crystal; symmetry; case; functional; remark; result
Hf(OMe)4 adsorbed on amorphous SiO2 with 4.1 OH per nm²; -; non-dissociative adsorption, θ = 0.69 nm⁻²; r2SCAN+rVV10; "one small patch, and a learned potential made the glass; the surface is metastable, as it has a lower form"; "surface distortion energy 1.55 eV; adsorbate preparation energy 0.77 eV; interaction energy between the distorted adsorbate and distorted surface -3.70 eV; nonlocal vdW term of the adsorption energy -0.75 eV"
the reaction CH3CH* → CH3* + CH* on Ni/Si-terminated NiSi(010) (axes b < a < c); -; -; harmonic transition-state theory on RPBE//rev-vdW-DF2; the surface itself rearranges; "lg(k_fwd/s⁻¹) at 200 °C -5.2; lg(k_fwd/s⁻¹) at 300 °C -2.0; lg(k_fwd/s⁻¹) at 400 °C 0.2; log10 of the backward rate constant in site⁻¹ s⁻¹ at 300 °C and unit coverages -3.2"
a 6-atom Ti cluster on Ti(0001); -; lowest heaped or upright form; DFT (PBEsol); "the program warned about an electronic state; the slab's magnetism may be an artefact"; "minimum Ti-Ti interatomic distance in the cluster 2.50 angstrom; nearest-neighbour distance to surface Ti 2.55 angstrom; sum of the Hirshfeld spin moments of the cluster atoms 0.0 μ_B; energy to detach the cluster from the support with its shape held frozen (positive if bound) 17.62 eV"
NaCl-type AlN with Er substituting 41.7% of the cations; -; zero stress, one Al₂₈Er₂₀N₄₈ special quasirandom structure (SQS); DFT-LDA; "the same calculation in HSE06 missed its lab check; 4f levels left out"; calculated bandgap energy (counting any defect levels) 1.20 eV
gaseous MoF3; -; name: molybdenum trifluoride; ωB97M-V//ωB97X-D3(BJ); -; spin degeneracy of the electronic ground state 4
reaction RuCp2* → Ru(cyclo[CCHCHCHCH])(Cp)* + H* on Ru/Si-terminated CsCl-type RuSi(110); -; -; r2SCAN+rVV10//rev-vdW-DF2; this method puts whole depositions too far uphill; surface reaction energy ΔE, each adsorbate in its own cell -0.97 eV
Si(111), with one H on each top Si atom; -; etch step (*Si)GeH2Cl + HF(g) → *SiH + GeH2ClF(g) (HF breaking the last Ge-Si back bond), 1.15 nm² cell; transition-state theory on rev-vdW-DF2//r2SCAN+rVV10; r2SCAN+rVV10 missed its lab check on barriers; "log10 of the reaction rate per free site in s⁻¹ from the gas phase at 1 Torr and 25 °C -23.8; log10 of the reaction rate per free site in s⁻¹ from the gas phase at 1 Torr and 250 °C -12.3; log10 of the reaction rate per free site in s⁻¹ from the gas phase at 1 Torr and 600 °C -6.1; log10 of the elementary-step rate constant in s⁻¹ from the adsorbed state at T = 25 °C -19.0; log10 of the elementary-step rate constant in s⁻¹ from the adsorbed state at T = 250 °C -5.8; log10 of the elementary-step rate constant in s⁻¹ from the adsorbed state at T = 600 °C 1.3"
a single Ru adatom on Cu(111) under 1.5% of biaxial tension; -; -; r2SCAN+rVV10; -; "distance to the closest Cu atom at the energetically most favorable site 2.43 angstrom; adatom height at the lowest-energy site, relative to the outermost atom of the clean surface 1.85 angstrom; Bader charge in the ground-state adsorption site 0.09 e; unsigned Hirshfeld spin moment of the adatom in its ground-state adsorption site 2.62 μ_B; ΔE_hcp-fcc 0.012 eV"
the reaction Cu(acac)2* → Cu(acac)* + acac* on Al-terminated θ-CuAl2(001) precovered with 1.6 acac per nm²; -; 1.83 nm² cell, acac: acetylacetonate; harmonic transition-state theory on optB88-vdW//rev-vdW-DF2; "the same calculation in rev-vdW-DF2 missed its lab check on clean surfaces' barriers; the barrier may be far too high, as the path may not begin at the reactant's lowest pose; the saddle has no imaginary mode on a rigid slab; the surface itself rearranges; may be too fast, as any rise to the separated fragments isn't counted"; log10 of the probability of reaction per impinging gas molecule at 300 °C, provided the layer does not block it 0.0
zinc-blende SiGe; -; interstitial vanadium atom, ordered phase of the alloy, lowest-energy point on the hopping path; HSE06 hybrid DFT; not checked against measurements; "relaxation volume for q = +2, EF at the VBM 10.8 Å³; defect relaxation volume in charge state +2 at EF = E_CBM 5.2 Å³"
a-InGaZnO (In:Ga:Zn = 5:1:3); -; "O atom (bonded to 1 In and 3 Zn; 3.35 Å from the defect) at interstitial H (charge +1; as a hydroxyl; nearest metals Zn at 2.6 Å, In at 2.8 Å, Zn at 2.8 Å, In at 2.9 Å and Ga at 3.0 Å)"; HSE06 on r2SCAN geometries; "such values missed their lab check; a learned potential made the glass; includes a lasting rearrangement of the glass"; ¹⁷O quadrupolar coupling constant C_Q 2.17 MHz
molybdenum; Im3̄m, cubic; N atoms randomly occupying interstitial sites, concentration of 6.0 per 100 host sites; r2SCAN on PBEsol geometries; -; DOS at EF 0.63 states/(eV atom)